Relaxed structures from a DFT study of Zn at the Σ19 (331)[1-10] symmetric tilt grain boundary in fcc Cu

They can include metastable forms and reference structures, such as a clean host or a free molecule. Learned potentials proposed many of the starting structures, and made any amorphous part.

A periodic cell (Cu223Zn), relaxed in r2SCAN with the first 40 atoms held:
224
Lattice="10.1135 0 0 5.0567 11.0209 0 0 0 23.4153" pbc="T T T"
Cu 6.321 10.588 0.041
Cu 8.849 10.588 0.041
Cu 11.377 10.588 0.041
Cu 13.906 10.588 0.041
Cu 3.793 7.366 0.924
Cu 6.321 7.366 0.924
Cu 8.849 7.366 0.924
Cu 11.377 7.366 0.924
Cu 2.528 1.456 1.102
Cu 5.057 1.456 1.102
Cu 7.585 1.456 1.102
Cu 10.113 1.456 1.102
Cu 3.793 3.481 1.735
Cu 6.321 3.481 1.735
Cu 8.849 3.481 1.735
Cu 11.377 3.481 1.735
Cu 5.057 9.271 1.764
Cu 7.585 9.271 1.764
Cu 10.113 9.271 1.764
Cu 12.641 9.271 1.764
Cu 2.528 3.761 21.651
Cu 5.057 3.761 21.651
Cu 7.585 3.761 21.651
Cu 10.113 3.761 21.651
Cu 6.321 8.992 21.681
Cu 8.849 8.992 21.681
Cu 11.377 8.992 21.681
Cu 13.906 8.992 21.681
Cu 5.057 6.966 22.313
Cu 7.585 6.966 22.313
Cu 10.113 6.966 22.313
Cu 12.641 6.966 22.313
Cu 1.264 1.856 22.492
Cu 3.793 1.856 22.492
Cu 6.321 1.856 22.492
Cu 8.849 1.856 22.492
Cu 3.793 5.078 23.374
Cu 6.321 5.078 23.374
Cu 8.849 5.078 23.374
Cu 11.377 5.078 23.374
Cu 5.056 5.63 2.312
Cu 7.584 5.629 2.311
Cu 10.113 5.629 2.308
Cu 12.641 5.629 2.311
Cu 1.262 0.129 2.716
Cu 3.79 0.13 2.716
Cu 6.319 0.13 2.716
Cu 8.847 0.129 2.716
Cu 3.79 7.698 3.34
Cu 6.318 7.698 3.34
Cu 8.846 7.698 3.339
Cu 11.375 7.698 3.339
Cu 2.526 2.156 3.482
Cu 5.055 2.157 3.483
Cu 7.583 2.156 3.482
Cu 10.112 2.156 3.482
Cu 3.791 4.246 4.116
Cu 6.319 4.246 4.117
Cu 8.848 4.245 4.115
Cu 11.376 4.245 4.115
Cu 5.054 9.692 4.283
Cu 7.582 9.692 4.282
Cu 10.11 9.692 4.281
Cu 12.639 9.692 4.282
Cu 5.055 6.258 4.922
Cu 7.583 6.257 4.92
Cu 10.111 6.256 4.914
Cu 12.64 6.258 4.92
Cu 1.262 0.691 5.142
Cu 3.79 0.691 5.141
Cu 6.319 0.691 5.142
Cu 8.848 0.692 5.142
Cu 2.526 2.753 5.851
Cu 5.054 2.753 5.852
Cu 7.582 2.753 5.851
Cu 10.111 2.753 5.85
Cu 3.79 8.261 5.854
Cu 6.318 8.261 5.854
Cu 8.847 8.26 5.853
Cu 11.375 8.26 5.853
Cu 3.79 4.814 6.564
Cu 6.317 4.814 6.564
Cu 8.846 4.812 6.561
Cu 11.375 4.812 6.561
Cu 5.054 10.267 6.785
Cu 7.58 10.269 6.781
Cu 10.11 10.267 6.78
Cu 12.641 10.269 6.781
Cu 5.054 6.831 7.428
Cu 7.581 6.83 7.426
Cu 10.111 6.825 7.416
Cu 12.641 6.83 7.426
Cu 1.26 1.262 7.584
Cu 3.789 1.258 7.583
Cu 6.318 1.258 7.583
Cu 8.847 1.261 7.585
Cu 2.527 3.345 8.222
Cu 5.053 3.345 8.223
Cu 7.58 3.345 8.222
Cu 10.11 3.348 8.222
Cu 6.318 8.827 8.367
Cu 8.842 8.832 8.359
Cu 11.381 8.832 8.359
Cu 13.905 8.827 8.367
Cu 3.792 5.371 8.996
Cu 6.316 5.371 8.996
Cu 8.84 5.367 8.992
Cu 11.381 5.367 8.991
Cu 5.053 10.9 9.389
Cu 7.576 10.901 9.383
Cu 10.11 10.901 9.383
Cu 12.643 10.901 9.383
Cu 5.052 7.257 9.948
Cu 1.258 2.019 9.969
Cu 3.787 2.014 9.967
Cu 6.316 2.014 9.967
Cu 8.845 2.019 9.97
Cu 7.571 7.256 9.955
Zn 10.109 7.257 9.985
Cu 12.647 7.256 9.955
Cu 2.528 4.034 10.607
Cu 5.052 4.032 10.608
Cu 7.577 4.034 10.607
Cu 10.109 4.04 10.609
Cu 6.31 9.171 10.78
Cu 8.829 9.193 10.773
Cu 11.384 9.193 10.773
Cu 13.903 9.17 10.78
Cu 3.792 5.923 11.667
Cu 6.308 5.923 11.667
Cu 8.826 5.909 11.691
Cu 11.387 5.909 11.691
Cu 1.268 0.429 11.754
Cu 3.797 0.435 11.759
Cu 6.322 0.435 11.76
Cu 8.851 0.429 11.754
Cu 3.793 3.639 12.637
Cu 6.322 3.639 12.637
Cu 8.851 3.627 12.634
Cu 11.378 3.627 12.633
Cu 5.055 9.553 12.811
Cu 7.582 9.552 12.81
Cu 10.111 9.552 12.806
Cu 12.641 9.552 12.81
Cu 3.79 7.524 13.441
Cu 6.321 7.524 13.441
Cu 8.849 7.527 13.449
Cu 11.376 7.527 13.449
Cu 2.531 1.736 13.484
Cu 5.058 1.741 13.487
Cu 7.585 1.737 13.484
Cu 10.115 1.732 13.484
Cu 2.528 5.375 14.026
Cu 5.056 5.377 14.024
Cu 7.585 5.375 14.026
Cu 10.113 5.374 14.022
Cu 6.322 10.875 14.429
Cu 8.85 10.876 14.428
Cu 11.377 10.876 14.428
Cu 13.906 10.875 14.429
Cu 3.793 3.311 15.054
Cu 6.321 3.31 15.054
Cu 8.85 3.308 15.053
Cu 11.378 3.308 15.053
Cu 5.058 8.851 15.191
Cu 7.586 8.853 15.194
Cu 10.115 8.854 15.194
Cu 12.643 8.853 15.194
Cu 3.793 6.764 15.824
Cu 6.321 6.764 15.825
Cu 8.85 6.764 15.827
Cu 11.378 6.764 15.826
Cu 2.528 1.314 15.997
Cu 5.057 1.313 15.997
Cu 7.585 1.314 15.997
Cu 10.113 1.313 15.997
Cu 2.528 4.752 16.63
Cu 5.057 4.753 16.63
Cu 7.586 4.752 16.63
Cu 10.114 4.751 16.629
Cu 6.32 10.319 16.858
Cu 8.849 10.319 16.858
Cu 11.378 10.319 16.858
Cu 13.906 10.319 16.858
Cu 1.264 2.748 17.565
Cu 3.792 2.748 17.564
Cu 6.321 2.748 17.565
Cu 8.849 2.748 17.565
Cu 5.056 8.258 17.562
Cu 7.585 8.258 17.563
Cu 10.113 8.258 17.563
Cu 12.641 8.258 17.563
Cu 3.792 6.197 18.27
Cu 6.321 6.197 18.27
Cu 8.849 6.197 18.27
Cu 11.377 6.197 18.27
Cu 2.527 0.744 18.5
Cu 5.056 0.745 18.5
Cu 7.584 0.744 18.5
Cu 10.113 0.744 18.5
Cu 2.528 4.181 19.132
Cu 5.056 4.181 19.133
Cu 7.585 4.181 19.133
Cu 10.113 4.181 19.132
Cu 6.32 9.752 19.301
Cu 8.848 9.752 19.301
Cu 11.377 9.752 19.301
Cu 13.905 9.752 19.301
Cu 5.055 7.664 19.932
Cu 7.583 7.664 19.932
Cu 10.112 7.664 19.933
Cu 12.64 7.664 19.932
Cu 1.263 2.188 20.077
Cu 3.792 2.188 20.077
Cu 6.32 2.188 20.077
Cu 8.848 2.188 20.077
Cu 3.792 5.639 20.699
Cu 6.32 5.639 20.699
Cu 8.848 5.639 20.699
Cu 11.377 5.639 20.699
Cu 2.528 0.119 21.103
Cu 5.057 0.119 21.103
Cu 7.585 0.119 21.103
Cu 10.113 0.119 21.103

A periodic cell (Cu223Zn), relaxed in r2SCAN with the first 40 atoms held:
224
Lattice="10.1135 0 0 5.0567 11.0209 0 0 0 23.4153" pbc="T T T"
Cu 6.321 10.588 0.041
Cu 8.849 10.588 0.041
Cu 11.377 10.588 0.041
Cu 13.906 10.588 0.041
Cu 3.793 7.366 0.924
Cu 6.321 7.366 0.924
Cu 8.849 7.366 0.924
Cu 11.377 7.366 0.924
Cu 2.528 1.456 1.102
Cu 5.057 1.456 1.102
Cu 7.585 1.456 1.102
Cu 10.113 1.456 1.102
Cu 3.793 3.481 1.735
Cu 6.321 3.481 1.735
Cu 8.849 3.481 1.735
Cu 11.377 3.481 1.735
Cu 5.057 9.271 1.764
Cu 7.585 9.271 1.764
Cu 10.113 9.271 1.764
Cu 12.641 9.271 1.764
Cu 2.528 3.761 21.651
Cu 5.057 3.761 21.651
Cu 7.585 3.761 21.651
Cu 10.113 3.761 21.651
Cu 6.321 8.992 21.681
Cu 8.849 8.992 21.681
Cu 11.377 8.992 21.681
Cu 13.906 8.992 21.681
Cu 5.057 6.966 22.313
Cu 7.585 6.966 22.313
Cu 10.113 6.966 22.313
Cu 12.641 6.966 22.313
Cu 1.264 1.856 22.492
Cu 3.793 1.856 22.492
Cu 6.321 1.856 22.492
Cu 8.849 1.856 22.492
Cu 3.793 5.078 23.374
Cu 6.321 5.078 23.374
Cu 8.849 5.078 23.374
Cu 11.377 5.078 23.374
Cu 5.056 5.629 2.312
Cu 7.584 5.629 2.312
Cu 10.112 5.628 2.311
Cu 12.641 5.628 2.31
Cu 1.262 0.129 2.717
Cu 3.79 0.129 2.716
Cu 6.319 0.129 2.715
Cu 8.848 0.129 2.716
Cu 3.79 7.697 3.339
Cu 6.318 7.698 3.34
Cu 8.846 7.697 3.339
Cu 11.375 7.696 3.337
Cu 2.526 2.154 3.483
Cu 5.055 2.154 3.483
Cu 7.583 2.154 3.484
Cu 10.112 2.154 3.483
Cu 3.791 4.241 4.115
Cu 6.319 4.241 4.117
Cu 8.847 4.241 4.115
Cu 11.376 4.241 4.115
Cu 5.054 9.692 4.284
Cu 7.582 9.692 4.283
Cu 10.11 9.691 4.28
Cu 12.639 9.691 4.28
Cu 5.055 6.254 4.92
Cu 7.582 6.254 4.919
Cu 10.11 6.252 4.915
Cu 12.64 6.252 4.915
Cu 1.262 0.689 5.145
Cu 3.788 0.69 5.144
Cu 6.318 0.687 5.144
Cu 8.849 0.69 5.144
Cu 11.375 8.254 5.844
Cu 2.526 2.748 5.854
Cu 5.054 2.744 5.855
Cu 7.581 2.744 5.855
Cu 10.11 2.748 5.854
Cu 3.792 8.258 5.852
Cu 6.318 8.26 5.854
Cu 8.844 8.258 5.851
Cu 3.792 4.804 6.559
Cu 6.317 4.806 6.561
Cu 8.843 4.804 6.558
Cu 11.374 4.807 6.557
Cu 5.056 10.266 6.787
Cu 7.579 10.266 6.787
Cu 10.102 10.27 6.778
Cu 12.647 10.27 6.778
Cu 5.057 6.824 7.423
Cu 7.58 6.824 7.423
Cu 10.103 6.816 7.415
Cu 12.647 6.816 7.416
Cu 1.261 1.257 7.593
Cu 3.787 1.254 7.595
Cu 6.317 1.251 7.597
Cu 8.848 1.254 7.596
Cu 2.525 3.344 8.224
Cu 5.053 3.339 8.226
Cu 7.581 3.339 8.226
Cu 10.11 3.344 8.224
Cu 6.319 8.822 8.369
Cu 8.832 8.822 8.369
Zn 11.376 8.83 8.375
Cu 13.919 8.822 8.369
Cu 3.793 5.365 8.988
Cu 6.318 5.364 8.989
Cu 8.842 5.365 8.988
Cu 11.374 5.367 8.987
Cu 5.055 10.892 9.4
Cu 7.579 10.892 9.4
Cu 10.103 10.903 9.418
Cu 12.645 10.903 9.418
Cu 5.054 7.244 9.943
Cu 7.578 7.245 9.942
Cu 1.258 2.021 9.976
Cu 3.782 2.023 9.979
Cu 6.315 2.02 9.982
Cu 8.848 2.022 9.979
Cu 10.101 7.235 9.954
Cu 12.645 7.235 9.954
Cu 2.523 4.05 10.607
Cu 5.052 4.044 10.609
Cu 7.58 4.044 10.609
Cu 10.109 4.049 10.608
Cu 8.841 9.148 10.791
Cu 11.37 9.136 10.811
Cu 13.9 9.148 10.79
Cu 6.314 9.15 10.787
Cu 3.79 5.93 11.675
Cu 6.314 5.932 11.669
Cu 8.837 5.931 11.675
Cu 11.37 5.933 11.676
Cu 1.267 0.421 11.75
Cu 3.794 0.421 11.752
Cu 6.323 0.418 11.755
Cu 8.853 0.421 11.752
Cu 3.793 3.645 12.634
Cu 6.322 3.646 12.635
Cu 8.851 3.646 12.634
Cu 11.379 3.646 12.634
Cu 5.057 9.555 12.814
Cu 7.581 9.555 12.814
Cu 10.107 9.559 12.819
Cu 12.644 9.558 12.819
Cu 3.792 7.531 13.447
Cu 6.32 7.529 13.445
Cu 8.848 7.531 13.446
Cu 11.377 7.535 13.443
Cu 2.529 1.741 13.473
Cu 5.057 1.741 13.474
Cu 7.587 1.741 13.474
Cu 10.115 1.742 13.473
Cu 2.527 5.383 14.024
Cu 5.056 5.381 14.025
Cu 7.584 5.381 14.025
Cu 10.113 5.383 14.024
Cu 6.321 10.884 14.428
Cu 8.848 10.884 14.43
Cu 11.378 10.884 14.429
Cu 13.908 10.884 14.429
Cu 3.793 3.312 15.049
Cu 6.321 3.311 15.05
Cu 8.85 3.312 15.049
Cu 11.378 3.312 15.049
Cu 5.058 8.858 15.195
Cu 7.586 8.858 15.195
Cu 10.115 8.859 15.197
Cu 12.643 8.859 15.197
Cu 3.793 6.769 15.826
Cu 6.321 6.769 15.826
Cu 8.85 6.769 15.826
Cu 11.378 6.769 15.824
Cu 2.528 1.32 15.995
Cu 5.056 1.319 15.995
Cu 7.585 1.319 15.995
Cu 10.114 1.32 15.995
Cu 2.529 4.755 16.628
Cu 5.057 4.755 16.628
Cu 7.585 4.755 16.628
Cu 10.114 4.755 16.628
Cu 6.321 10.324 16.857
Cu 8.849 10.324 16.858
Cu 11.377 10.324 16.859
Cu 13.906 10.324 16.858
Cu 1.264 2.752 17.564
Cu 3.792 2.751 17.564
Cu 6.321 2.751 17.563
Cu 8.849 2.751 17.563
Cu 5.056 8.262 17.563
Cu 7.585 8.262 17.564
Cu 10.113 8.261 17.564
Cu 12.641 8.262 17.564
Cu 3.792 6.2 18.269
Cu 6.32 6.199 18.269
Cu 8.849 6.199 18.269
Cu 11.377 6.2 18.268
Cu 2.528 0.748 18.499
Cu 5.056 0.748 18.5
Cu 7.584 0.748 18.499
Cu 10.113 0.748 18.499
Cu 2.528 4.183 19.132
Cu 5.056 4.183 19.132
Cu 7.585 4.183 19.132
Cu 10.113 4.183 19.132
Cu 6.32 9.755 19.301
Cu 8.848 9.755 19.301
Cu 11.377 9.755 19.301
Cu 13.905 9.755 19.301
Cu 5.055 7.665 19.932
Cu 7.583 7.665 19.932
Cu 10.112 7.665 19.932
Cu 12.64 7.665 19.932
Cu 1.264 2.19 20.077
Cu 3.792 2.19 20.077
Cu 6.32 2.19 20.077
Cu 8.849 2.19 20.077
Cu 3.792 5.64 20.699
Cu 6.32 5.64 20.698
Cu 8.848 5.64 20.698
Cu 11.377 5.64 20.698
Cu 2.528 0.12 21.103
Cu 5.057 0.12 21.103
Cu 7.585 0.12 21.103
Cu 10.113 0.12 21.103

A periodic cell (Cu223Zn), relaxed in r2SCAN with the first 40 atoms held:
224
Lattice="10.1135 0 0 5.0567 11.0209 0 0 0 23.4153" pbc="T T T"
Cu 6.321 10.588 0.041
Cu 8.849 10.588 0.041
Cu 11.377 10.588 0.041
Cu 13.906 10.588 0.041
Cu 3.793 7.366 0.924
Cu 6.321 7.366 0.924
Cu 8.849 7.366 0.924
Cu 11.377 7.366 0.924
Cu 2.528 1.456 1.102
Cu 5.057 1.456 1.102
Cu 7.585 1.456 1.102
Cu 10.113 1.456 1.102
Cu 3.793 3.481 1.735
Cu 6.321 3.481 1.735
Cu 8.849 3.481 1.735
Cu 11.377 3.481 1.735
Cu 5.057 9.271 1.764
Cu 7.585 9.271 1.764
Cu 10.113 9.271 1.764
Cu 12.641 9.271 1.764
Cu 2.528 3.761 21.651
Cu 5.057 3.761 21.651
Cu 7.585 3.761 21.651
Cu 10.113 3.761 21.651
Cu 6.321 8.992 21.681
Cu 8.849 8.992 21.681
Cu 11.377 8.992 21.681
Cu 13.906 8.992 21.681
Cu 5.057 6.966 22.313
Cu 7.585 6.966 22.313
Cu 10.113 6.966 22.313
Cu 12.641 6.966 22.313
Cu 1.264 1.856 22.492
Cu 3.793 1.856 22.492
Cu 6.321 1.856 22.492
Cu 8.849 1.856 22.492
Cu 3.793 5.078 23.374
Cu 6.321 5.078 23.374
Cu 8.849 5.078 23.374
Cu 11.377 5.078 23.374
Cu 5.056 5.628 2.312
Cu 7.584 5.628 2.313
Cu 10.112 5.629 2.31
Cu 12.641 5.628 2.31
Cu 1.262 0.129 2.715
Cu 3.791 0.129 2.716
Cu 6.319 0.129 2.717
Cu 8.847 0.129 2.716
Cu 3.79 7.696 3.338
Cu 6.318 7.696 3.339
Cu 8.846 7.696 3.338
Cu 11.375 7.697 3.337
Cu 2.526 2.154 3.482
Cu 5.055 2.155 3.484
Cu 7.583 2.155 3.484
Cu 10.112 2.154 3.482
Cu 3.791 4.243 4.117
Cu 6.319 4.243 4.119
Cu 8.848 4.243 4.117
Cu 11.376 4.243 4.111
Cu 5.054 9.691 4.281
Cu 7.582 9.691 4.281
Cu 10.111 9.69 4.281
Cu 12.639 9.69 4.281
Cu 5.055 6.255 4.921
Cu 7.583 6.255 4.921
Cu 10.111 6.255 4.916
Cu 12.641 6.255 4.916
Cu 1.262 0.686 5.142
Cu 3.791 0.687 5.143
Cu 6.319 0.687 5.145
Cu 8.847 0.687 5.143
Cu 2.526 2.747 5.851
Cu 5.055 2.749 5.855
Cu 7.582 2.749 5.855
Cu 10.111 2.747 5.851
Cu 3.793 8.26 5.85
Cu 6.319 8.259 5.852
Cu 8.844 8.259 5.85
Cu 11.375 8.257 5.85
Cu 11.375 4.807 6.549
Cu 3.792 4.809 6.563
Cu 6.318 4.81 6.566
Cu 8.844 4.809 6.563
Cu 5.054 10.262 6.782
Cu 7.582 10.262 6.782
Cu 10.111 10.259 6.783
Cu 12.639 10.259 6.783
Cu 5.057 6.829 7.427
Cu 7.58 6.829 7.427
Cu 10.104 6.833 7.418
Cu 12.648 6.833 7.418
Cu 3.792 1.249 7.586
Cu 8.844 1.249 7.586
Cu 1.261 1.252 7.584
Cu 6.318 1.25 7.588
Cu 2.532 3.332 8.221
Cu 5.056 3.34 8.226
Cu 7.579 3.34 8.226
Cu 10.103 3.332 8.221
Cu 6.32 8.826 8.367
Cu 8.846 8.824 8.367
Cu 11.376 8.823 8.368
Cu 13.907 8.824 8.367
Cu 3.802 5.367 9
Cu 6.318 5.368 8.999
Cu 8.835 5.368 8.999
Zn 11.375 5.37 8.999
Cu 5.053 10.89 9.39
Cu 7.581 10.89 9.39
Cu 10.11 10.886 9.392
Cu 12.638 10.887 9.392
Cu 5.055 7.256 9.945
Cu 7.579 7.256 9.945
Cu 1.259 2.006 9.968
Cu 3.791 2.006 9.967
Cu 6.316 2.006 9.97
Cu 8.84 2.006 9.967
Cu 10.102 7.264 9.954
Cu 12.646 7.264 9.954
Cu 2.531 4.019 10.62
Cu 5.055 4.027 10.613
Cu 7.579 4.027 10.612
Cu 10.103 4.019 10.62
Cu 6.314 9.162 10.783
Cu 8.838 9.166 10.784
Cu 11.371 9.163 10.786
Cu 13.904 9.166 10.784
Cu 3.789 5.928 11.666
Cu 6.314 5.929 11.663
Cu 8.84 5.928 11.666
Cu 11.371 5.93 11.681
Cu 1.267 0.423 11.756
Cu 3.795 0.425 11.756
Cu 6.324 0.424 11.756
Cu 8.852 0.425 11.757
Cu 3.797 3.655 12.648
Cu 6.323 3.653 12.644
Cu 8.848 3.655 12.648
Cu 11.379 3.652 12.649
Cu 5.056 9.552 12.812
Cu 7.583 9.552 12.812
Cu 10.111 9.553 12.811
Cu 12.642 9.553 12.811
Cu 3.792 7.527 13.444
Cu 6.321 7.527 13.443
Cu 8.849 7.527 13.443
Cu 11.377 7.532 13.448
Cu 2.531 1.745 13.476
Cu 5.058 1.745 13.476
Cu 7.587 1.745 13.476
Cu 10.114 1.745 13.476
Cu 2.529 5.385 14.031
Cu 5.058 5.385 14.031
Cu 7.584 5.385 14.031
Cu 10.113 5.385 14.031
Cu 6.322 10.883 14.425
Cu 8.85 10.883 14.425
Cu 11.378 10.883 14.424
Cu 13.907 10.883 14.425
Cu 3.793 3.312 15.057
Cu 6.322 3.313 15.055
Cu 8.85 3.313 15.057
Cu 11.378 3.312 15.057
Cu 5.059 8.858 15.193
Cu 7.586 8.858 15.193
Cu 10.114 8.859 15.194
Cu 12.644 8.859 15.194
Cu 3.794 6.771 15.828
Cu 6.322 6.771 15.828
Cu 8.85 6.771 15.828
Cu 11.379 6.771 15.829
Cu 2.529 1.318 15.995
Cu 5.057 1.317 15.994
Cu 7.585 1.317 15.994
Cu 10.114 1.317 15.995
Cu 2.529 4.756 16.632
Cu 5.058 4.756 16.631
Cu 7.586 4.756 16.631
Cu 10.114 4.757 16.632
Cu 6.321 10.323 16.856
Cu 8.849 10.323 16.856
Cu 11.378 10.323 16.856
Cu 13.907 10.323 16.856
Cu 3.792 2.75 17.564
Cu 1.264 2.75 17.565
Cu 6.321 2.75 17.564
Cu 8.849 2.75 17.565
Cu 5.057 8.263 17.564
Cu 7.585 8.263 17.564
Cu 10.114 8.262 17.564
Cu 12.642 8.262 17.564
Cu 3.792 6.201 18.271
Cu 6.321 6.201 18.271
Cu 8.849 6.201 18.271
Cu 11.377 6.201 18.271
Cu 2.528 0.747 18.499
Cu 5.056 0.747 18.498
Cu 7.584 0.746 18.498
Cu 10.113 0.747 18.499
Cu 2.528 4.183 19.133
Cu 5.056 4.183 19.133
Cu 7.585 4.183 19.133
Cu 10.113 4.183 19.133
Cu 6.32 9.755 19.301
Cu 8.849 9.755 19.301
Cu 11.377 9.755 19.301
Cu 13.905 9.755 19.301
Cu 5.055 7.665 19.932
Cu 7.584 7.665 19.932
Cu 10.112 7.666 19.933
Cu 12.64 7.666 19.933
Cu 1.264 2.189 20.077
Cu 3.792 2.189 20.077
Cu 6.32 2.189 20.077
Cu 8.849 2.189 20.077
Cu 3.792 5.64 20.699
Cu 6.32 5.64 20.699
Cu 8.848 5.64 20.699
Cu 11.377 5.64 20.699
Cu 2.528 0.12 21.103
Cu 5.057 0.119 21.103
Cu 7.585 0.119 21.103
Cu 10.113 0.12 21.103

A periodic cell (Cu223Zn), relaxed in r2SCAN with the first 40 atoms held:
224
Lattice="10.1135 0 0 5.0567 11.0209 0 0 0 23.4153" pbc="T T T"
Cu 6.321 10.588 0.041
Cu 8.849 10.588 0.041
Cu 11.377 10.588 0.041
Cu 13.906 10.588 0.041
Cu 3.793 7.366 0.924
Cu 6.321 7.366 0.924
Cu 8.849 7.366 0.924
Cu 11.377 7.366 0.924
Cu 2.528 1.456 1.102
Cu 5.057 1.456 1.102
Cu 7.585 1.456 1.102
Cu 10.113 1.456 1.102
Cu 3.793 3.481 1.735
Cu 6.321 3.481 1.735
Cu 8.849 3.481 1.735
Cu 11.377 3.481 1.735
Cu 5.057 9.271 1.764
Cu 7.585 9.271 1.764
Cu 10.113 9.271 1.764
Cu 12.641 9.271 1.764
Cu 2.528 3.761 21.651
Cu 5.057 3.761 21.651
Cu 7.585 3.761 21.651
Cu 10.113 3.761 21.651
Cu 6.321 8.992 21.681
Cu 8.849 8.992 21.681
Cu 11.377 8.992 21.681
Cu 13.906 8.992 21.681
Cu 5.057 6.966 22.313
Cu 7.585 6.966 22.313
Cu 10.113 6.966 22.313
Cu 12.641 6.966 22.313
Cu 1.264 1.856 22.492
Cu 3.793 1.856 22.492
Cu 6.321 1.856 22.492
Cu 8.849 1.856 22.492
Cu 3.793 5.078 23.374
Cu 6.321 5.078 23.374
Cu 8.849 5.078 23.374
Cu 11.377 5.078 23.374
Cu 5.056 5.628 2.311
Cu 7.584 5.628 2.311
Cu 10.113 5.628 2.31
Cu 12.641 5.628 2.31
Cu 1.263 0.128 2.715
Cu 3.791 0.129 2.716
Cu 6.319 0.128 2.717
Cu 8.847 0.128 2.715
Cu 3.79 7.695 3.338
Cu 6.319 7.695 3.338
Cu 8.847 7.696 3.338
Cu 11.375 7.696 3.338
Cu 2.527 2.153 3.482
Cu 5.055 2.153 3.484
Cu 7.584 2.153 3.483
Cu 10.112 2.153 3.481
Cu 3.791 4.241 4.116
Cu 6.32 4.241 4.116
Cu 8.848 4.241 4.115
Cu 11.376 4.242 4.114
Cu 5.054 9.688 4.28
Cu 7.583 9.688 4.282
Cu 10.111 9.689 4.282
Cu 12.639 9.688 4.282
Cu 5.055 6.253 4.918
Cu 7.584 6.252 4.918
Cu 10.112 6.253 4.916
Cu 12.64 6.253 4.918
Cu 1.262 0.684 5.141
Cu 3.791 0.685 5.145
Cu 6.319 0.685 5.145
Cu 8.848 0.684 5.141
Cu 10.111 2.746 5.847
Cu 3.791 8.256 5.85
Cu 6.319 8.255 5.85
Cu 2.526 2.746 5.851
Cu 5.055 2.746 5.855
Cu 7.583 2.746 5.851
Cu 8.847 8.255 5.851
Cu 11.375 8.255 5.851
Cu 3.79 4.808 6.561
Cu 6.318 4.808 6.561
Cu 8.846 4.807 6.559
Cu 11.375 4.807 6.559
Cu 5.054 10.256 6.781
Cu 7.583 10.257 6.784
Cu 10.111 10.258 6.785
Cu 12.638 10.257 6.783
Cu 5.055 6.825 7.421
Cu 7.581 6.825 7.42
Cu 10.112 6.822 7.419
Cu 12.642 6.825 7.42
Cu 1.261 1.246 7.58
Cu 3.79 1.248 7.589
Cu 6.317 1.248 7.589
Cu 8.845 1.246 7.58
Cu 2.529 3.339 8.22
Cu 5.053 3.339 8.224
Cu 7.578 3.339 8.22
Cu 10.11 3.334 8.215
Cu 6.319 8.819 8.365
Cu 8.848 8.816 8.366
Cu 11.376 8.816 8.366
Cu 13.905 8.819 8.365
Cu 3.792 5.365 8.991
Cu 6.316 5.365 8.991
Cu 8.842 5.367 8.986
Cu 11.381 5.366 8.986
Cu 5.053 10.88 9.39
Cu 7.586 10.874 9.391
Cu 10.11 10.877 9.396
Cu 12.634 10.874 9.391
Cu 5.053 7.249 9.938
Cu 7.578 7.248 9.936
Cu 10.11 7.246 9.935
Cu 12.641 7.248 9.936
Cu 1.273 1.989 9.953
Cu 3.792 2.004 9.967
Cu 6.311 2.004 9.967
Cu 8.83 1.99 9.954
Cu 2.534 4.029 10.61
Cu 5.053 4.032 10.608
Cu 7.572 4.03 10.609
Zn 10.11 4.014 10.623
Cu 6.315 9.149 10.786
Cu 8.843 9.143 10.789
Cu 11.371 9.143 10.788
Cu 13.899 9.149 10.786
Cu 3.794 0.416 11.749
Cu 6.325 0.416 11.749
Cu 3.789 5.933 11.663
Cu 6.311 5.933 11.663
Cu 8.833 5.948 11.67
Cu 11.381 5.948 11.671
Cu 1.266 0.418 11.752
Cu 8.853 0.418 11.753
Cu 3.799 3.659 12.645
Cu 6.318 3.659 12.644
Cu 8.837 3.673 12.664
Cu 11.394 3.673 12.664
Cu 5.055 9.553 12.811
Cu 7.583 9.553 12.812
Cu 10.112 9.555 12.813
Cu 12.641 9.553 12.812
Cu 3.792 7.53 13.444
Cu 6.32 7.53 13.444
Cu 2.531 1.746 13.469
Cu 5.058 1.744 13.469
Cu 7.586 1.746 13.468
Cu 10.115 1.753 13.47
Cu 8.85 7.534 13.453
Cu 11.375 7.534 13.454
Cu 2.533 5.393 14.039
Cu 5.057 5.389 14.033
Cu 7.581 5.393 14.039
Cu 10.114 5.392 14.039
Cu 6.32 10.888 14.421
Cu 8.849 10.886 14.423
Cu 11.379 10.886 14.423
Cu 13.908 10.888 14.421
Cu 3.793 3.313 15.053
Cu 6.322 3.313 15.053
Cu 8.851 3.312 15.061
Cu 11.378 3.312 15.061
Cu 5.058 8.863 15.193
Cu 7.585 8.863 15.195
Cu 10.115 8.864 15.198
Cu 12.645 8.862 15.195
Cu 3.794 6.776 15.831
Cu 6.321 6.776 15.831
Cu 8.85 6.776 15.834
Cu 11.379 6.776 15.834
Cu 2.529 1.319 15.992
Cu 5.057 1.319 15.992
Cu 7.585 1.319 15.992
Cu 10.113 1.318 15.994
Cu 2.53 4.759 16.632
Cu 5.057 4.758 16.63
Cu 7.585 4.759 16.632
Cu 10.114 4.759 16.634
Cu 6.321 10.326 16.855
Cu 8.849 10.327 16.857
Cu 11.378 10.327 16.857
Cu 13.906 10.326 16.855
Cu 1.264 2.751 17.565
Cu 3.792 2.751 17.563
Cu 6.321 2.751 17.563
Cu 8.849 2.751 17.565
Cu 5.057 8.266 17.565
Cu 7.585 8.266 17.565
Cu 10.114 8.266 17.567
Cu 12.642 8.266 17.565
Cu 3.793 6.202 18.271
Cu 6.321 6.202 18.271
Cu 8.849 6.202 18.273
Cu 11.378 6.203 18.273
Cu 2.527 0.748 18.499
Cu 5.056 0.748 18.498
Cu 7.584 0.748 18.498
Cu 10.112 0.747 18.499
Cu 2.528 4.184 19.132
Cu 5.056 4.184 19.132
Cu 7.585 4.184 19.132
Cu 10.113 4.184 19.133
Cu 6.32 9.756 19.301
Cu 8.848 9.757 19.302
Cu 11.377 9.756 19.302
Cu 13.905 9.756 19.301
Cu 5.055 7.666 19.933
Cu 7.583 7.666 19.933
Cu 10.112 7.667 19.934
Cu 12.64 7.667 19.933
Cu 1.263 2.19 20.077
Cu 3.792 2.19 20.077
Cu 6.32 2.19 20.077
Cu 8.849 2.19 20.077
Cu 3.792 5.64 20.699
Cu 6.32 5.64 20.699
Cu 8.848 5.64 20.7
Cu 11.377 5.64 20.7
Cu 2.528 0.12 21.104
Cu 5.056 0.12 21.103
Cu 7.585 0.12 21.104
Cu 10.113 0.12 21.104
